DFT results

formula; space group; method; result; measured
SrAuSi3; No. 107; DFT (r2SCAN); "shear modulus 46 GPa; Young's modulus 119 GPa"; -
Na6SnSb; No. 156; DFT (r2SCAN); "root mean square Fermi velocity 3.38 10⁵ m/s; ωp,mid/ωp,min 7.9"; -
NaBaSb; No. 194; r2SCAN+rVV10; "effective electron mass mn* in the direction of lowest mass 0.291 mₑ; heaviest principal electron mass 0.512 mₑ; electron effective mass for density of states calculations 0.888 mₑ; vertical energy gap from the conduction band edge to the next band up 1.54 eV; smallest principal effective mass of holes 0.131 mₑ; maximum eigenvalue of the hole effective-mass tensor 0.465 mₑ"; -
KMnP; No. 129; hybrid DFT (HSE06); calculated band gap Eg 2.1 eV; -
RaTeI; No. 12; r2SCAN+rVV10; ΔHf -1.7 eV per atom; -
Na2SnSe3; No. 14; r2SCAN+rVV10; "phonon-screened binding energy Eb of the lowest-energy exciton 0.0560 eV; phonon-screened radius of the lowest exciton 14.6 angstrom; phonon energy at which the cumulative ionic screening reaches 90% of its total 33 meV; relative reduction in the lowest exciton's binding energy due to phonon screening 47 %; ratio of direct exciton binding energy to highest polar phonon energy 1.68"; -
CaB6N6Cl2; No. 143; r2SCAN+rVV10; volume per atom 13 Å3/atom; -
molybdenite (MoS2); No. 194; r2SCAN+rVV10; calculated band gap Eg 1.0 eV; -
LaY; No. 194; PBEsol with the coupling to phonons; Sommerfeld coefficient 11.36 mJ/(mol K²); -
ZrTa2Tc2Os; No. 164; DFT (r2SCAN); "phonon-limited resistivity at 300 K along the most conductive direction (r2SCAN) 4.56 micro-ohm cm; r2SCAN electrical resistivity anisotropy ratio (max/min) 1.01; r2SCAN electron-phonon resistivity at 77 K in the Ziman approximation 0.58 micro-ohm cm; temperature coefficient of resistivity (TCR) due to electron-phonon scattering at 300 K, calculated with r2SCAN 0.374 % per K; τ_Drude (300 K, r2SCAN) 40.2 fs; unscreened plasma frequency ωp from the r²SCAN functional 5.16 eV"; -
Li2TlAlS4; I-42m; the Wannier-Mott model (on r2SCAN's masses and permittivity); "a_exc (Wannier-Mott) 12.7 angstrom; Wannier–Mott exciton Rydberg energy Ry* 0.111 eV"; -
K2NiF4-type K2MgF4; -; hybrid DFT (HSE06); calculated band gap Eg 8.7 eV; -
CaPdGa3; No. 63; DFT (r2SCAN); electrical resistivity of a square nanowire 8 nm wide at 300 K (r2SCAN) 39.2 micro-ohm cm; -
chalcopyrite LiInS2; I-42d; DFT (r2SCAN); calculated Eg (direct) 2.68 eV; LiInS2 (Pna21): band gap 3.57 eV (298 K)
Hg2Zn2(SO4)3; No. 15; r2SCAN+rVV10; ΔHf -1.4 eV per atom; -
IrNbO2Cl4; No. 12; DFT (r2SCAN); clamped-ion dielectric permittivity ε(∞) 5.79; -
CsCu2S2; No. 127; r2SCAN+rVV10; "calculated density 4.03 g/cm³; cohesive energy per atom 3.67 eV per atom; Fermi-level density of states 0.344 per eV per atom"; -
InGeTe3; No. 148; hybrid DFT (HSE06); "calculated Eg (direct) 1.30 eV; calculated density 5.53 g/cm³"; -
Cs2TlIrBr6; No. 164; DFT (r2SCAN); "calculated density 4.66 g/cm³; decomposition energy (negative if stable) 12 meV atom⁻¹; cohesive energy per atom 3.05 eV per atom"; -
Ba3WO6; No. 148; G0W0@r2SCAN (with r2SCAN's spin-orbit coupling added); "calculated direct QP gap (G₀W₀+SOC) 4.81 eV; calculated difference between the direct and fundamental band gaps (G0W0+SOC) 0.20 eV"; -
KGa2I3Br4; P1; r2SCAN+rVV10; volume per atom 36 Å3/atom; -
Tl2CdThSe4; No. 10; DFT (r2SCAN); "bulk modulus of elasticity 40 GPa; shear modulus 18 GPa; Young's modulus 46 GPa"; -
KGeClF2; P21/m; r2SCAN+rVV10; ΔHf -2.3 eV per atom; -
CsRaOs4P4; No. 123; DFT (r2SCAN); net magnetization 0.0 μB/atom; -